Formula & Space group & Case & Theory & Remark & Result \\
\hline
zinc-blende gallium arsenide & #216 & Fe$_{\mathrm{i}}$ defect, N↑ − N↓ equivalent to 4 μB at q = +2 and 3 μB at q = +1, higher-lying local minimum at q = +1 & HISS & - & mass-weighted displacement ΔQ between charge states +2 and +1 2.01 amu^½ Å; maximum atomic displacement between charge states +2 and +1 0.13 Å \\
4H-silicon carbide & #186 & Nb$_{\mathrm{Si}}$ defect, 4H polytype, charge -1, spin 1, on the quasi-cubic site of Si, about C3v symmetry, nucleus: Si with 4 C at 1.88 to 1.90 Å, 4.52 Å from the atom with the most spin, mean of 3 alike & HSE06 & the isotropic part lacks core polarization & Si-29 contact hyperfine constant -2.69 MHz; axial spin-dipolar term b of the ²⁹Si A-tensor (A∥ = a$_{iso}$ + 2b) -0.12 MHz \\
single hafnium atom on the ruthenium (0001) surface covered by a full monolayer of hydrogen at fcc hollow sites & - & - & r2SCAN+rVV10 & this method missed its lab check on metal adatoms; the adatom is metastable, as it's lower once it enters or rearranges the surface & atomic adsorption energy with respect to the isolated atom (negative means binding) -5.794 eV \\
wurtzite gallium nitride & #186 & Li$_{\mathrm{Ga}}$–Mn$_{\mathrm{Ga}}$ pair, charge -2, Cs symmetry, local vibrational mode: the highest of 8, mostly of atoms other than the defect's Li & r2SCAN & may lie within the host's longitudinal optical band & harmonic wavenumber 751 cm^-1 \\
a shorted capacitor of wurtzite Al0.67Sc0.33N (0001) on Al(111) and under Ru(0001) & - & 8 cation planes thick, ordered alloy with zigzag chains of the rarer cation, fcc Al and hcp Ru strained to fit the film, abrupt single-domain model, polarized toward the top interface, at the interface that the polarization points away from & r2SCAN+rVV10 & not checked against measurements; an electrode reconstructed & interface distance d from the film's terminal cations to the electrode's first atomic layer 2.60 Å; buckling of the interfacial electrode plane 0.86 Å; net charge of the nearer electrode half by Bader partitioning, normalised to interface area 5.78 e/nm²; mean N Bader charge (outermost N sites of the film) -2.28 e; height of the film's outermost N atom relative to its last cation plane 0.58 Å \\
(2×1)-reconstructed Si(100) surface with each dimer atom capped by a single H & - & band of the N-C stretch of CH3 bonded to N (one mode per cell) at the reacting site after the step Si-H* + Hf(NEtMe)4 → Si-NEtMe* + HfH(NEtMe)3, slab model with a cell area of 1.2 nm² & PBEsol & not checked against measurements; the product may have lower forms & IR intensity per cell with the field normal to the surface 22 km/mol \\
V_O near an interface of the Al-doped HfO$_{2}$/SiO$_{2}$/Si(001) stack & - & 0.8 Å into the amorphous SiO2 from interface 2, the first interface of SiO2 with HfO2, total charge 0, reaction: Si-Si + a free H atom → Si• + H-Si, or a bridge of H & RPBE & one path at one site in one model; may include a change elsewhere in the stack; not checked against measurements & transition-state energy with respect to the separated neutral site and free H atom 0.31 eV; final-state total energy relative to the neutral site and atomic H in vacuum -0.49 eV \\
*CFO → *CF + *O over Rh(100) & - & - & r2SCAN+rVV10//rev-vdW-DF2 & the same calculation in rev-vdW-DF2 missed its lab check & E$_{TS}$ − E$_{IS}$, with the adsorbed reactant as initial state 1.14 eV \\